Simulation summary

Task: estimate the LDA result for O1-NiO$_{2}$ (space group P-3m1) (remark: doubtful: it relaxed to a cell whose proportions differ from the given one's by over 8%).
Answer: cell volume per atom 9.2 Å^3/atom

Q: What does PBEsol give for Co2 In3 Mn1 (space group P4/mmm)?
A: The cell volume per atom is 15.2 Å^3/atom.

Q: What does rev-vdW-DF2 give for Ag2 Cl6 Sn1 (space group R-3) ((0001) plane strained biaxially by -3%)?
A: The cell volume per atom is 23.3 Å^3/atom.

Q: What does PBEsol give for Al3 Ga2 Lu3 Ni1 (space group P-62m)?
A: The cell volume per atom is 18.0 Å^3/atom.

Q: What does vdW-DF3-opt2 give for Hg3 Pb1 S1 Se3 (space group P3m1)?
A: The cell volume per atom is 31.0 Å^3/atom.

Task: estimate the rev-vdW-DF2 result for Hf1 Se10 Sn4 (space group P-3m1) ((0001) plane strained biaxially by -0.75%).
Answer: cell volume per atom 25.9 Å^3/atom

Task: estimate the PET-MAD-S 1.6 (machine-learned potential) result for Hg2 S1 Te4 Zn3 (space group R3m).
Answer: cell volume per atom 29.3 Å^3/atom

Q: What does r2SCAN give for TiRuNi3Al3 (space group Amm2) (+1.6% uniaxial strain along [100])?
A: The cell volume per atom is 12.7 Å^3/atom.

Q: What does SOGGA give for Al3 Co1 Hf1 Ni2 Zr2 (space group Amm2) ((001) plane strained biaxially by -2%)?
A: The cell volume per atom is 15.0 Å^3/atom.

Task: estimate the PBEsol result for GaAl5P4As2 (space group Cm) (-2% biaxial strain in the (001) plane).
Answer: cell volume per atom 20.7 Å^3/atom

Q: What does PET-MAD-S 1.6+D3(BJ) (machine-learned potential) give for Al1 Ga1 Nb2 O8 (space group Cm)?
A: The cell volume per atom is 12.0 Å^3/atom.

Q: What does rVV10 give for C1 Se2 (space group Cmce)?
A: The cell volume per atom is 27.9 Å^3/atom.